V0.125Ti0.875O2 [#61], chemically disordered alloy / DFT-r2SCAN / ΔHf: -3.23 eV/atom
AuRhBa4 [#15] / r2SCAN+rVV10 / ΔHf: -0.36 eV/atom
PtBiTe [#156] / r2SCAN+rVV10 / ΔHf: -0.36 eV/atom
Cu2TlTeCl8 [#2] / r2SCAN+rVV10 / ΔHf: -0.81 eV/atom
Ga2TeSe2 [#109] / r2SCAN+rVV10 / ΔHf: -0.60 eV/atom
MnSr2O3Cl [#129] / r2SCAN+U / ΔHf: -2.74 eV/atom
Te0.256W0.744S2 [#160], chemically disordered alloy / r2SCAN+rVV10 / ΔHf: -0.47 eV/atom
MgCr3(SO4)6 [R3] / DFT-r2SCAN / ΔHf: -1.74 eV/atom
Ca2.5Sr2.5Si3 [I4/mcm], random alloy / DFT-r2SCAN / ΔHf: -0.51 eV/atom
SrMg2SbAs [P-3m1], random alloy / r2SCAN+rVV10 / ΔHf: -1.03 eV/atom
ZrTe2.25S0.75 [P21/m], random alloy / r2SCAN+rVV10 / ΔHf: -0.94 eV/atom
Ag2NpI6 [R3] / r2SCAN+rVV10 / ΔHf: -0.74 eV/atom
AlNa3S3 [#14] / DFT-r2SCAN / ΔHf: -1.40 eV/atom
Fe0.75Zn0.25Cr2O4 [#227], chemically disordered alloy / r2SCAN+U / ΔHf: -2.19 eV/atom
orthorhombic TiY2O5 / DFT-r2SCAN / ΔHf: -3.74 eV/atom
Ag3Ga2AlSe6 [I-4] / DFT-r2SCAN / ΔHf: -0.61 eV/atom
BiTl4Br7 [#12] / r2SCAN+rVV10 / ΔHf: -0.87 eV/atom
Mn0.75Zn0.25Se [#216], chemically disordered alloy / DFT-r2SCAN / ΔHf: -0.91 eV/atom
CdGe0.5Si0.5As2 [I-42d], random alloy / r2SCAN+rVV10 / ΔHf: -0.16 eV/atom
pyrite-type IrO2 / DFT-r2SCAN / ΔHf: -0.87 eV/atom [experiment: IrO2 (P42/mnm): formation enthalpy = -249.4 kJ/mol]
BeSe0.631Te0.369 [#216], chemically disordered alloy / DFT-r2SCAN / ΔHf: -0.73 eV/atom
RhGeTe3 [#148] / r2SCAN+rVV10 / ΔHf: -0.30 eV/atom
Sn0.128Mo0.872S2 [#160], chemically disordered alloy / r2SCAN+rVV10 / ΔHf: -0.80 eV/atom
Sc0.625Lu0.375VO4 [#141], chemically disordered alloy / DFT-r2SCAN / ΔHf: -3.17 eV/atom